DFT results

When the reaction O-H* + MoCl5 → O-MoCl4* + HCl at a full inhibitor layer of pyrrole (bound by pyrrole + OH* → C4H4N* + H2O; 2.7 per nm²) on amorphous Al2O3 with 7.2 OH per nm² (1.11 nm² cell) is calculated with r2SCAN+rVV10 (remark: not checked against measurements; one patch of a glass that a learned potential made; the separated products may be too high; the slab has a lower form), the ΔE, separated reactants → separated products is -0.45 eV.